Calculated properties

TiScN2 (space group Pmmn), neutral V_N (next to 4 Sc and 2 Ti), 32 atoms/cell by SCAN -> near-Fermi-level density of states (DOS, window half-width ≈ 0.4 eV) 0.306 states/eV per atom
GaP (110) surface, 3.9 Å slab by PBEsol -> surface energy per unit area 0.70 J m⁻² [measured: surface energy = 0.94 J/m² ((110) face, fracture energy, fracture experiments)]
layered hexagonal AlN (11-20) surface, 9.9 Å slab by RPBE (remark: doubtful: it includes the strain energy of another functional's geometry) -> surface energy per unit area 1.72 J m⁻²
NbP (110) surface (space group I41md), 8.2 Å slab by LAK -> electron affinity χ 3.87 eV
6H-SiC, N_C (site 3 of 3), 1 in every 24 substituted by PBE -> ΔE_sub -0.03 eV
ordered Sn0.25Si0.25Ge0.5 (11-20) surface (space group P3m1), slab thickness 8.2 Å, H-passivated by optB88-vdW (remark: doubtful: it includes the strain energy of another functional's geometry) -> surface formation energy with respect to the bulk and H2 molecules 0.298 J m⁻²
ordered In0.4Al0.6P0.8As0.2 (100) surface (space group Imm2), 8.0 Å slab by PBEsol -> surface energy per unit area 0.80 J m⁻²
Zr3WRu2Si3 (space group Amm2), (010) surface, 11.8 Å film by PBEsol -> near-Fermi-level density of states (DOS, window half-width ≈ 0.2 eV) 0.631 states/eV per atom
Ge4SOSeTe (space group Pm) by optB86b-vdW -> average volume per atom 22.4 Å3/atom
ordered In0.625Ga0.125Al0.25P0.75Sb0.25 (space group Fmm2) by SCAN (remark: doubtful: it includes the strain energy of another functional's geometry) -> E_form -0.34 eV per atom
Ni2Al3, (0001)-oriented slab, roughly 10 angstroms thick by PBEsol -> near-Fermi-level density of states (DOS, window half-width ≈ 0.2 eV) 0.256 states/eV per atom
ordered In0.25Ga0.75Te (space group P3m1), As_Te (site 1 of 4), x_As = 25% by r²SCAN+D3(BJ) (remark: doubtful) -> net magnetic moment of the simulation cell (spin only) 0.148 μ_B, largest atomic spin magnetic moment 0.035 μ_B